| Formula | Case | Method | Remark | Result |
|---|---|---|---|---|
| lanthanum-doped AlN, hexagonal BN-like polymorph with planarity enforced, 16.7% cation-site doping | ε<sub>xx</sub> = ε<sub>yy</sub> = -1% referred to the wurtzite phase's (0001) plane, one SQS realization, Al<sub>40</sub>La<sub>8</sub>N<sub>48</sub> | DFT-r2SCAN | not checked against measurements | energy relative to the wurtzite film 456.0 meV per formula unit |
| inward transport of nitrogen atoms at the (110)-oriented molybdenum surface | 3 N adatoms per cell (5.3 per nm²), the least tightly bound one going from its lowest-energy absorbed state up to 2.15 Å deep to the lowest-energy one 2.15–4.3 Å deep, the rest staying on the surface | rev-vdW-DF2 | not checked against measurements | overall ΔE‡ (no ZPE correction) 1.51 eV; barrier zero-point correction ΔZPE -0.02 eV; kinetic prefactor (300 °C) 7.5e+12 s⁻¹ |
| prereactive complex for MoOF<sub>4</sub>(g) + SiH(NH<sub>2</sub>)<sub>3</sub>(g) → MoH(OSi(NH<sub>2</sub>)<sub>3</sub>)F<sub>4</sub>(g) | singlet; second reactant: a molecular model of a hydride on nitride; surface modeled: silicon nitride | PBE0-D3(BJ)//ωB97X-D3(BJ) | not checked against measurements | H − H(separated reactants) at 298 K -57.9 kJ mol⁻¹ |
| W ad-cluster of 6 atoms on Ta(110) | most stable cluster geometry obtained, surface reaction not included | r²SCAN+rVV10 | this method missed its lab check | per-atom dissociation energy of the supported cluster into isolated adatoms 0.74 eV; dissociation energy for loss of one atom as an isolated adatom 1.20 eV; energy per atom relative to the bulk metal 1.12 eV; per-atom atomisation energy of the adsorbed cluster into gas-phase atoms, leaving the clean slab 7.23 eV; ΔE of fission into supported clusters of size 4 and 2 1.40 eV; ΔE of fission into supported clusters of size 3 and 3 1.61 eV |
| TaN(100) (cubic, clean, distorted) | O atom (bonded to C, and to Ta of the surface; O-C 1.20 Å, O-surface Ta 2.27 Å; one of 2 alike) of intact adsorbed Mo(CO)6, 0.65 nm⁻² coverage | RPBE ΔSCF on r²SCAN+rVV10 geometries | not checked against measurements; the thin slab distorts; the surface is metastable, as it has a lower form; the slab is probably too thin, so it may be 0.4 eV off | core-level shift (CLS) of O 1s, after addition of the surface's pre-adsorption work function, with respect to O bound to C in the free hexacarbonylmolybdenum(0) molecule -3.66 eV |
| Mg-Zr co-doped wurtzite AlN with 8.33% Mg and 8.33% Zr on the cation sites | (0001) film, biaxial strain ε = +1%, one Al<sub>40</sub>Mg<sub>4</sub>Zr<sub>4</sub>N<sub>48</sub> quasirandom cell, no domain walls | r²SCAN+rVV10 | not checked against measurements | elastic stiffness C<sub>11</sub> 339 GPa; elastic stiffness C<sub>12</sub> 130 GPa; elastic stiffness C<sub>13</sub> 114 GPa; elastic stiffness C<sub>33</sub> 276 GPa; elastic stiffness C<sub>44</sub> 113 GPa |
| rhodium cluster (n = 4) on a monolayer MoTe<sub>2</sub> support | most stable cluster geometry obtained, surface reaction not included | HSE06+D3(BJ)//r²SCAN+rVV10 | the same calculation in r2SCAN+rVV10 missed its lab check; the program warned about an electronic state | per-atom dissociation energy of the supported cluster into isolated adatoms 0.51 eV; per-atom atomisation energy of the adsorbed cluster into gas-phase atoms, leaving the clean slab 3.39 eV; ΔE of fission into supported clusters of size 2 and 2 -0.77 eV |
| loss of the cyclic C(CH<sub>2</sub>CH<sub>3</sub>)CCHCHCH ligand from adsorbed Ru(cyclo-C(CH<sub>2</sub>CH<sub>3</sub>)CCHCHCH) to the Ru(10-15) surface, leaving Ru* | - | RPBE//rev-vdW-DF2 | this method puts whole depositions too far uphill | ΔE<sub>r</sub> (each adsorbed species calculated separately) 0.30 eV |
| Sr-Si co-doped wurtzite GaN with 8.33% Sr and 8.33% Si on the cation sites | zero external stress, random alloy modelled by one Ga<sub>40</sub>Sr<sub>4</sub>Si<sub>4</sub>N<sub>48</sub> SQS | DFT (LDA) | not checked against measurements | ε<sub>⊥</sub>^S (static, E ⊥ c) 10.69; static relative permittivity ε<sub>r</sub> along c at constant strain 12.44 |
| 4H-silicon carbide | iron substituting for silicon (FeSi), 4H polytype, charge -2, spin 2, on the hexagonal site of Si, about Cs symmetry, nucleus: Si with 4 C at 1.82 to 1.91 Å, 3.07 Å from the atom with the most spin, mean of 2 alike, the higher in isotropic coupling's size of 2 such | r²SCAN on HSE06 geometries | sensitive to the k-mesh; the isotropic part lacks core polarization | A<sub>iso</sub>(²⁹Si) -5.15 MHz; anisotropic ²⁹Si hyperfine constant b (A∥ = a + 2b) -0.59 MHz |
| amorphous Al2O3 with 7.2 OH per nm² | reaction OH* + benzotriazole → C6H4N3* + H2O, 1.11 nm² cell | ωB97M-V//r²SCAN+rVV10 | not checked against measurements; one patch of a glass that a learned potential made; other bonds change too; the slab has a lower form | reaction energy from the separated reactants to the adsorbed products -1.12 eV; overall energy change of reaction from isolated reactants to isolated products -0.37 eV; ΔE<sub>des</sub> (gaseous product) 0.75 eV |
| O_i at the asymmetric 104° (2 -3 5)/(-1 0 -1) GB in NiSi (MnP type) | rank 141 among 156 sites, lowest MLIP energy first, solute density 0.79 nm⁻² | LAK + Landauer transport | the same calculation in r2SCAN missed its lab check on pure metals' clean boundaries; may depend on the cell's size; may not be converged | added area-specific resistance vs. the undoped boundary 0.030 fΩ m²; areal resistance 2.04 fΩ m²; mean probability of electron backscattering into the (2 -3 5) grain for incidence from that grain 53.3 %; mean probability of electron backscattering into the (-1 0 -1) grain for incidence from that grain 56.5 %; G/A (Landauer) 0.2685 ×10¹⁵ S/m² |
| rock salt-type Al<sub>0.75</sub>Sc<sub>0.25</sub>N:Lu (2.08% of cations) | zero external stress, random alloy modelled by one Al<sub>35</sub>Sc<sub>12</sub>LuN<sub>48</sub> SQS | r²SCAN+rVV10 | this method missed its lab check | ΔE vs. wurtzite (B4) 159.8 meV per formula unit |
| beta-silicon nitride | rhenium substituting for silicon (ReSi), spin-polarized, total moment 0 μB at charge state -1 and 1 μB at charge state -2, not the lowest-energy structure but a metastable one at charge state -1 | HISS | one charge is never the lowest (negative U); such values missed their lab check | vertical optical emission energy, conduction band to defect, charge -1 before capture 2.78 eV; vertical optical ionization energy, electron to the conduction band, initial charge state -2 4.59 eV; vertical PL energy, valence band hole captured by the defect at q = -2 2.04 eV; vertical photoionization energy for hole emission from charge state -1 3.85 eV |
| BPSG oxide with atomic ratios B/Si = 3/14 and P/Si = 2/14 (simulation cell Si<sub>28</sub>B<sub>6</sub>P<sub>4</sub>O<sub>75</sub>) | one NO molecule, one cell's bottleneck, 4 Si/1 B/2 P/7 O ring, center 1.88 Å from nearest pristine-glass atom, min. contact 2.33 Å (N–O) | transition-state theory on r²SCAN+rVV10 | not checked against measurements; the glass is a bond-switching model; the search can miss sites where the gas takes an electron or reacts; uncertain by an order of magnitude or more; a real film may be far more permeable | log10 of that cell's dilute-gas permeability in mol/(m s Pa) at 25 °C -32.6; log10 of that cell's dilute-gas permeability in mol/(m s Pa) at 200 °C -26.4; log10 of that cell's dilute-gas permeability in mol/(m s Pa) at 400 °C -23.2; log10 of that cell's dilute-gas permeability in mol/(m s Pa) at 900 °C -19.9 |
| hcp Ru(0001) / B32 LiAl(110) junction | layers listed bottom to top, 14:3 commensurate supercell, up to 2.2% strain, close-packed directions misaligned by 4° between successive crystals | PBEsol + Landauer transport | the same calculation in r2SCAN missed its lab check on sharp joins of pure metals; an idealized interface; a lower structure may exist | areal resistance 10.6 fΩ m²; mean electron reflection probability for incidence from the lower Ru 95.5 %; mean reflection probability, electrons incident from upper LiAl 64.7 %; G/A (Landauer) 0.07550 ×10¹⁵ S/m² |